| Compound | Symmetry | Case | Method | Remark | Result |
|---|---|---|---|---|---|
| spinel tricobalt tetrasulfide | - | (001)-plane biaxial strain: +1.5% | LAK | - | density of states N(E) averaged over approximately E<sub>F</sub> ± 0.4 eV 0.689 states/eV per atom |
| Si<sub>7</sub>C<sub>3</sub>Ge<sub>4</sub> | R3m | (0001)-plane biaxial strain: -1% | PBE | - | density of states N(E) averaged over approximately E<sub>F</sub> ± 0.4 eV 0.150 states/eV per atom; direction-averaged in-plane stress σ<sub>ip</sub> (positive for tension) -1.244 GPa |
| Sr3Ir2O7 | I4/mmm | - | PBE | - | density of states N(E) averaged over approximately E<sub>F</sub> ± 0.4 eV 0.524 states/eV per atom |
| NbW<sub>3</sub>S<sub>8</sub> | Pmm2 | ε<sub>biax</sub> = +3.6% in the (010) plane, all other strains zero | LDA | - | density of states N(E) averaged over approximately E<sub>F</sub> ± 0.4 eV 0.215 states/eV per atom |
| W<sub>2</sub>TiMoSe<sub>8</sub> | Pmm2 | (010)-plane biaxial strain: -1% | GFN1-xTB (tight binding) | doubtful: the cell isn't fully relaxed | density of states N(E) averaged over approximately E<sub>F</sub> ± 0.4 eV 0.399 states/eV per atom; strain energy 5.304 meV atom⁻¹; direction-averaged in-plane stress σ<sub>ip</sub> (positive for tension) -2.055 GPa |
| cobalt aluminide | R-3m | FM | PBEsol | - | density of states N(E) averaged over approximately E<sub>F</sub> ± 0.4 eV 0.914 states/eV per atom; spin polarization ratio near the Fermi energy -28.21 %; largest single-site spin moment (m<sub>max</sub>) 0.639 μB |
| La<sub>5</sub>Pb<sub>3</sub> | P6<sub>3</sub>/mcm | - | PBE | - | density of states N(E) averaged over approximately E<sub>F</sub> ± 0.4 eV 1.097 states/eV per atom |
| NbVN2 | Pmm2 | -1% uniaxial strain along [100] | PBEsol | - | density of states N(E) averaged over approximately E<sub>F</sub> ± 0.4 eV 0.186 states/eV per atom; strain energy 1.611 meV atom⁻¹; σ (uniaxial, tension positive) -5.362 GPa |
| LuLa<sub>4</sub>Sc<sub>3</sub>Si<sub>4</sub> | C2/m | uniaxial strain ∥ [001]: +1%, transverse dimensions constant | WC | - | density of states N(E) averaged over approximately E<sub>F</sub> ± 0.4 eV 1.100 states/eV per atom |
| ZnFeSe<sub>2</sub> | P-4m2 | - | rev-vdW-DF2 | doubtful | density of states N(E) averaged over approximately E<sub>F</sub> ± 0.4 eV 0.749 states/eV per atom |
| ZnNi2O4 | Fd-3m | - | r²SCAN | - | density of states N(E) averaged over approximately E<sub>F</sub> ± 0.4 eV 0.448 states/eV per atom; spin polarization ratio near the Fermi energy 99.96 %; largest single-site spin moment (m<sub>max</sub>) 0.951 μB |
| ZrTi<sub>3</sub>Si<sub>8</sub> | C222 | uniaxially strained by -2% along [100] | PBEsol | - | density of states N(E) averaged over approximately E<sub>F</sub> ± 0.4 eV 0.341 states/eV per atom; strain energy 6.557 meV atom⁻¹; σ (uniaxial, tension positive) -7.027 GPa |
| Ti3Ta3Al2C4 | P3m1 | +1% biaxial strain in the (10-10) plane, other dimensions held | LDA | - | density of states N(E) averaged over approximately E<sub>F</sub> ± 0.4 eV 0.330 states/eV per atom |
| Ti2NbN3 | C2/m | -3% biaxial strain in the (001) plane | PBEsol | - | density of states N(E) averaged over approximately E<sub>F</sub> ± 0.4 eV 0.420 states/eV per atom; strain energy 29.68 meV atom⁻¹; direction-averaged in-plane stress σ<sub>ip</sub> (positive for tension) -16.70 GPa |
| TaSiC<sub>2</sub> | P3m1 | uniaxially strained by -4.5% along [11-20] | LDA | - | density of states N(E) averaged over approximately E<sub>F</sub> ± 0.4 eV 0.365 states/eV per atom; strain energy 27.54 meV atom⁻¹; σ (uniaxial, tension positive) -16.77 GPa |
| Co<sub>5</sub>Ni<sub>3</sub>SiGe<sub>3</sub> | P3m1 | at a pressure of 12 GPa | r²SCAN | - | density of states N(E) averaged over approximately E<sub>F</sub> ± 0.4 eV 0.634 states/eV per atom; spin polarization ratio near the Fermi energy -24.30 %; largest single-site spin moment (m<sub>max</sub>) 1.041 μB |
| Ta<sub>3</sub>Mo<sub>2</sub>CrN<sub>6</sub> | C2/m | (001)-plane biaxial strain: -1.5% | PBEsol | - | density of states N(E) averaged over approximately E<sub>F</sub> ± 0.4 eV 0.376 states/eV per atom |
| Ni5Au7AgSn3 | Amm2 | - | r2SCAN+rVV10 | - | density of states N(E) averaged over approximately E<sub>F</sub> ± 0.4 eV 0.593 states/eV per atom |
| Nb<sub>8</sub>Al<sub>2</sub>C<sub>3</sub>N<sub>3</sub> | P-3m1 | - | PBE | - | density of states N(E) averaged over approximately E<sub>F</sub> ± 0.4 eV 0.413 states/eV per atom |
| CdGeS<sub>2</sub> | I4/mcm | - | LAK | - | density of states N(E) averaged over approximately E<sub>F</sub> ± 0.4 eV 0.249 states/eV per atom |
| MnWP<sub>2</sub> | P-6m2 | at a pressure of 3 GPa | LDA | - | density of states N(E) averaged over approximately E<sub>F</sub> ± 0.4 eV 0.553 states/eV per atom; largest single-site spin moment (m<sub>max</sub>) 1.323 μB |
| Na<sub>5</sub>LiSe<sub>6</sub> | P-62m | uniaxially strained by +0.8% along [001] | PBEsol | - | density of states N(E) averaged over approximately E<sub>F</sub> ± 0.4 eV 0.285 states/eV per atom; strain energy 0.160 meV atom⁻¹; σ (uniaxial, tension positive) 0.292 GPa |
| Y<sub>5</sub>Pb<sub>3</sub> | P6<sub>3</sub>/mcm | (10-10)-plane biaxial strain: +1% | optB86b-vdW | - | density of states N(E) averaged over approximately E<sub>F</sub> ± 0.4 eV 0.690 states/eV per atom |
| RuCoNi<sub>2</sub>Si<sub>8</sub> | P2/m | (001)-plane biaxial strain: -2.4% | PBE | - | density of states N(E) averaged over approximately E<sub>F</sub> ± 0.4 eV 0.281 states/eV per atom; strain energy 11.82 meV atom⁻¹; direction-averaged in-plane stress σ<sub>ip</sub> (positive for tension) -6.074 GPa |